Calculated properties

crystal	system	functional	remark	thermodynamically stable charge state with the Fermi level at the Si valence band maximum [e]	q(E_F = E_C), Si [e]
C on Si's site with added H near the interface of SiO2 on Si(001) (model 3)	3.6 Å into the Si from interface 1	HISS	one site in one model; shallow levels aren't counted	1	-1
an O vacancy with added 2 H near the interface of HfSiO4 on Si(001)	0.4 Å into the amorphous HfSiO4 from interface 1, the upper (001) face of Si against HfSiO4	TASK	one site in one model; shallow levels aren't counted; the passivant doesn't stay bonded at the defect; its depth differs with its charge	2	0.00
N vacancy decorated with 2 F atoms in the interfacial region of Si2N2O on Si(001)	0.2 Å from interface 1 on the Si side	r²SCAN	one site in one model; shallow levels aren't counted	2	1
an O vacancy near the interface of ZrO2/SiO2 on Si(001)	2.8 Å into the amorphous ZrO2 from interface 3, the second interface of SiO2 with ZrO2, at a site bonded to 4 Zr	r²SCAN	one site in one model; shallow levels aren't counted	1	0.00
Si vacancy containing 3 H atoms close to the interface between Si4O5N2 and the underlying Si(001)	1.0 Å from interface 1 on the Si side	HSE	one site in one model; shallow levels aren't counted	1	-1
a Si vacancy near the interface of Si3N4 on Si(111)	7.0 Å into the Si from interface 1, at a site bonded to 4 Si	TASK	one site in one model; shallow levels aren't counted	0.00	-1
near-interface O interstitial in Al2O3/Si(001)	0.5 Å into the amorphous Al2O3 from interface 2, the lower (001) face of Si against Al2O3, bonded to 2 Si at charge 0, bonded to 3 Al at charge -2	TASK	one site in one model; shallow levels aren't counted; includes a wider rearrangement of the stack; the defect moves or rebonds away from this site; its depth differs with its charge	0.00	-2